First-principles data

r2SCAN-L gives Si incorporated on the Sn sublattice in cubic AuCu4Sn (space group F-43m) (on 1 of 4 sublattice sites) (remark: doubtful: it includes the strain energy of another functional's geometry) an energy of substitution of 0.59 eV. rVV10 gives In incorporated on the Ti sublattice in monoclinic ordered Zr0.5Ti0.5Se2 (space group P2/m) (on 1 of 4 sublattice sites) an energy of substitution of 2.68 eV. DFT-r2SCAN predicts that Li incorporated on the Pb sublattice (site 2 of 5) in monoclinic Pb5Sn2Se2Te5 (space group Cm) (on 1 of 15 sublattice sites) has an energy of substitution of -0.49 eV. DFT-HSE06 gives Si incorporated on the Al sublattice in monoclinic GaAlS2Se (space group Cm) (on 1 of 6 sublattice sites) an energy of substitution of 3.20 eV. DFT-r2SCAN gives In substituting for Al in Ga3AlP4 (space group C2221) (1 in 8) an energy of substitution of 0.91 eV. DFT-r2SCAN predicts that Cl incorporated on the I sublattice (site 2 of 4) in monoclinic CdI3 (space group C2) (on 1 of 36 sublattice sites) has an energy of substitution of 0.24 eV. DFT-HSE06 predicts that Zn incorporated on the Al sublattice (6-fold site) in monoclinic Sr2CaAg2Al7 (space group C2/m) (on 1 of 21 sublattice sites) has an energy of substitution of 0.22 eV. SevenNet-l3i5+D3(BJ) (machine-learned potential) gives I substituting for S (next to 1 Hf and 2 Sn) in HfSn3S2Se6 (space group Pm) (1 in 4) an energy of substitution of -0.07 eV. SOGGA predicts that Zn incorporated on the Cu sublattice in tetragonal ScTiCu4GaAl (space group P4/mmm) (on 1 of 16 sublattice sites) (remark: doubtful: it includes the strain energy of another functional's geometry) has an energy of substitution of 0.26 eV. AM05 gives Au incorporated on the Ni sublattice in rhombohedral Pd3NiGa4 (space group R3) (on 1 of 4 sublattice sites) (remark: doubtful: it includes the strain energy of another functional's geometry) an energy of substitution of 0.11 eV. DFT-r2SCAN predicts that Pt incorporated on the Fe sublattice in tetragonal Be12Fe (space group I4/mmm) (on 1 of 4 sublattice sites) has an energy of substitution of -1.53 eV. PET-OMat-S (machine-learned potential) predicts that Ir incorporated on the Ru sublattice (8-fold site) in tetragonal Y3NbRu4 (space group P4/mmm) (on 1 of 16 sublattice sites) has an energy of substitution of -1.16 eV. r2SCAN+SOC predicts that La incorporated on the Y sublattice (next to 3 P and 3 Te) in rhombohedral Y8P3Te4Se (space group R-3m) (on 1 of 16 sublattice sites) (remark: doubtful: it includes the strain energy of another functional's geometry) has an energy of substitution of -0.09 eV. DFT-HSE06 gives Ni incorporated on the Pd sublattice in hexagonal Pd3Au3Ga2 (space group P-62m) (on 1 of 9 sublattice sites) an energy of substitution of 0.94 eV. rev-vdW-DF2 predicts that Sb incorporated on the Hf sublattice in rock salt HfN (on 1 of 27 sublattice sites) (remark: doubtful: it includes the strain energy of another functional's geometry) has an energy of substitution of 7.35 eV. DFT-HSE06 gives Ag substituting for Ir in IrIn6 (space group P4/mmm) (1 in 4) (remark: doubtful) an energy of substitution of 0.93 eV.